DFT results

ordered NaTa0.5Nb0.5O3 [R3] by DD-r2SCANH with spin-orbit coupling → DD-r²SCANH direct–fundamental gap difference Eg,dir − Eg 0.00 eV
BaSn3S4 [R3m] by DD-r2SCANH with spin-orbit coupling → DD-r²SCANH direct–fundamental gap difference Eg,dir − Eg 0.00 eV
Ba2(NO3)(OH)3 [P-62m] by DD-r2SCANH with spin-orbit coupling → DD-r²SCANH direct–fundamental gap difference Eg,dir − Eg 0.00 eV
LiPb2Br5 [C2/c] by DD-r2SCANH with spin-orbit coupling → DD-r²SCANH direct–fundamental gap difference Eg,dir − Eg 0.11 eV
Zn(SCN)2 [Fdd2] by DD-r2SCANH with spin-orbit coupling → DD-r²SCANH direct–fundamental gap difference Eg,dir − Eg 0.00 eV
BaScHO2 [P4/mmm] by DD-r2SCANH with spin-orbit coupling → DD-r²SCANH direct–fundamental gap difference Eg,dir − Eg 0.43 eV
antifluorite disodium telluride by DD-r2SCANH with spin-orbit coupling → DD-r²SCANH direct–fundamental gap difference Eg,dir − Eg 0.00 eV
Tl2BaSe2 [R-3m] by DD-r2SCANH with spin-orbit coupling → DD-r²SCANH direct–fundamental gap difference Eg,dir − Eg 0.00 eV
MgTeO4 [P2/c] by DD-r2SCANH with spin-orbit coupling → DD-r²SCANH direct–fundamental gap difference Eg,dir − Eg 0.11 eV
LiInGeS4 [Imma] by DD-r2SCANH with spin-orbit coupling → DD-r²SCANH direct–fundamental gap difference Eg,dir − Eg 0.04 eV
Pb2MgTeO6 [R3] by DD-r2SCANH with spin-orbit coupling → DD-r²SCANH direct–fundamental gap difference Eg,dir − Eg 0.00 eV
chalcopyrite silver aluminum disulfide by DD-r2SCANH with spin-orbit coupling → DD-r²SCANH direct–fundamental gap difference Eg,dir − Eg 0.00 eV